α-SnS [Pnma], (010) surface, 6.0 Å film
functional: PBE
IP: 5.15 eV
lab value: SnS (Pnma): ionisation energy = 4.71 eV (single crystal, 300 K, XPS)

KF [Fm-3m], (110) surface, 9.4 Å film
functional: r2SCAN+D3(BJ)-ATM
IP: 5.94 eV
lab value: KF (Fm-3m): ionisation energy = 10.44 eV (photoelectric threshold)

Ga4Se3S [Cm], sheet, 4 layers
functional: LDA
remark: doubtful
IP: 5.16 eV

2H-SiC(10-10) slab, 10.7 Å film, hydrogen-capped
functional: optB88-vdW
IP: 5.06 eV

YSc<sub>4</sub>N<sub>5</sub>(100) slab [C2/m], 18.6 Å film
functional: PBEsol
IP: 3.85 eV

SiSe<sub>2</sub>(110) slab [I-42d], 10.6 Å film
functional: WC
IP: 6.11 eV

Y<sub>2</sub>Ni<sub>2</sub>BiSb(11-20) slab [R3m], 8.9 Å film
functional: PBEsol
IP: 3.58 eV

ZnSiN<sub>2</sub>(11-20) slab [P3m1], 6.1 Å film
functional: PBE0@PBE
IP: 6.78 eV

TlAlPAs [P3m1], (11-20) surface, 4.1 Å film
functional: PBEsol
IP: 5.52 eV

CoSbS(001) slab [P2<sub>1</sub>3], 5.8 Å film
functional: revPBE
IP: 4.16 eV

2H-AlP(10-10) slab, 13.3 Å film
functional: HSE06@PBE
IP: 6.14 eV

cubic double perovskite Ba<sub>2</sub>YTaO<sub>6</sub>(110) slab, 11.9 Å film
functional: r2SCAN
IP: 5.39 eV

Ge<sub>5</sub>Si(010) slab [Imm2], 6.1 Å film, hydrogen-capped
functional: PBE
IP: 4.75 eV

HfSn<sub>3</sub>S<sub>8</sub> [C2/m], freestanding sheet, 2 layers
functional: r2SCAN+D3(BJ)
IP: 6.92 eV

Mo3WTe8, sheet
functional: LDA
IP: 5.11 eV

MgCdS<sub>2</sub>(110) slab [P4/mmm], 15.9 Å film
functional: r2SCAN
IP: 5.01 eV

CuI-V, freestanding sheet, 5 layers
functional: PBEsol+D3(BJ)
IP: 4.62 eV
lab value: CuI (F-43m): ionisation energy = 5.2 eV

HgZn4Se4Te [Imm2], (100) surface, 6.3 Å film
functional: PBE
IP: 5.37 eV

B<sub>2</sub>NP(11-20) slab [R3m], 5.8 Å film
functional: PBE
IP: 5.38 eV

Ta2O5 [Cmmm], (010) surface, 6.5 Å film
functional: PBEsol
IP: 5.65 eV

wurtzite AlAs [P63mc], (10-10) surface, 7.0 Å film
functional: HSE06@PBE
IP: 5.80 eV
lab value: AlAs (F-43m): ionisation energy = 6 eV

GaAlN2, (100) film, about 10 Å thick ({11-20} on the underlying hexagonal axes), with Sb for the outermost Al
functional: HSE06@PBE
IP: 5.85 eV

InSe [R3m], freestanding sheet, 3 layers
functional: PBE+D3(BJ)
IP: 5.48 eV

Zn<sub>4</sub>S<sub>3</sub>Se(010) slab [Cm], 7.7 Å film
functional: PBE0@PBE
IP: 7.24 eV